r2SCAN predicts that Li₃Y₂AlS₆ [#12] has an electron DOS effective mass of 0.98 m_0, a conduction band effective density of states Nc at room temperature of 2.4e+19 cm⁻³, an energy difference between the first and second conduction bands of 0.74 eV, a mh* of 1.1 m_0, a valence band DOS mass of 3.3 m_0 and an effective valence band density of states (300 K) of 1.5e+20 cm⁻³.
r2SCAN predicts that TlLuBeF₆ [#11] has an electric field gradient Vzz at Be of -0.074 ×10²¹ V/m², a quadrupole asymmetry parameter for beryllium of 0.76, a Be quadrupolar coupling constant CQ (absolute value) of 0.094 MHz and a frequency of the uppermost Be NQR line of 0.051 MHz.
HSE06 gives Na₆TiCl₈ [#166] a calculated Eg^dir of 3.00 eV.
r2SCAN gives HoRhGe₂ [#71] a spectral reflectance R(λ) at 450 nm of 46 %, a spectral reflectance R(λ) at 550 nm of 46 %, a spectral reflectance R(λ) at 633 nm of 46 % and a spectral reflectance R(λ) at 650 nm of 46 %.
r2SCAN gives the 119Sn Mössbauer effect in Sc₆MnSn₂ [#189] a Sn isomer shift relative to CaSnO₃ or SnO₂ of 1.78 mm/s, an electric quadrupole splitting at the tin nucleus of -0.72 mm/s, an electric field gradient Vzz at Sn of 8.63 ×10²¹ V/m² and a quadrupole asymmetry parameter for tin of 0.00.
r2SCAN gives Cs₃Cu₂O₄ [#63] an electron effective mass along c of 1.6 m_0, an a-axis electron effective mass of 12 m_0 and an electron effective mass along the b axis of 40 m_0.
r2SCAN gives Ti₂V₂Ru [#139] an avg. Bader vol. (Ti) of 10.6 Å³, an avg. Bader vol. (V) of 15.8 Å³ and an avg. Bader vol. (Ru) of 21.3 Å³.
r2SCAN gives KZrF₅·H₂O [#14] a hole effective mass along b of 17 m_0 and a valence-band hole effective mass at an angle of 9° to the reciprocal axis a* of 45 m_0.
HSE06 gives BaCuSb [#194] a calculated Eg^dir of 0.61 eV and a calculated band gap in the presence of spin-orbit coupling of 0.00 eV.
r2SCAN+SOC predicts that Co5NiAl6 [Cmmm] has a Ni orbital moment for magnetization along the b axis of 0.003 μ_B and a μ_orb of Ni (spins ∥ a) of 0.003 μ_B.
r2SCAN+U predicts that CeTiO₃Cl [#12] has an atomic volume of 16.3 Å³/atom.
r2SCAN gives AgAu₂Sn₄ [#12] an avg. Bader vol. (Ag) of 20.0 Å³, an avg. Bader vol. (Au) of 25.6 Å³ and an avg. Bader vol. (Sn) of 24.6 Å³.
r2SCAN+rVV10 gives LaGdO₂Br₂ [#99] an electric field gradient Vzz at La of 7.69 ×10²¹ V/m², a quadrupole asymmetry parameter for lanthanum of 0.00, a La quadrupolar coupling constant CQ (absolute value) of 38.3 MHz, a frequency of the uppermost La NQR line of 8.21 MHz, an electric field gradient Vzz at Gd of 18.8 ×10²¹ V/m² and a quadrupole asymmetry parameter for gadolinium of 0.00.
r2SCAN+U gives Bi2FeF8 [C2/m] an atomic volume of 14.6 Å³/atom.
r2SCAN predicts that Sr₃Pd₇Sn₂ [#166] has a formation enthalpy of -0.65 eV per atom.
r2SCAN gives Ti₆MoCo [#139] (remark: metallic, and in good metals electrons carry most of the heat) a K/G of 2.61, a longitudinal elastic wave velocity (vl) of 5.67 km/s, a transverse sound velocity of 2.85 km/s, an average elastic wave velocity vm of 3.20 km/s, a characteristic Debye temperature Θ of 378 K and a κ_min of 1.0 W/(m K).